Calculated properties

half-Heusler LiMgAs (ε_[001] = -0.75%, uniaxial) was studied in PBE (remark: without LO-TO splitting), where its highest zone-center phonon frequency equals 320 cm⁻¹.